First-principles data

BeTl2SiTe4, (100) film, about 8 Å thick (on the ordered crystal's own axes) | HSE06 hybrid DFT | ionization energy 5.71 eV
vanadyl molybdate (VMoO5) [P4/n], Sb replacing vanadium (Sb_V), 1 in 4 | r2SCAN+rVV10 (remark: doubtful) | c lattice constant 4.184 angstrom | d_avg (doped site to nearest atom) 1.881 angstrom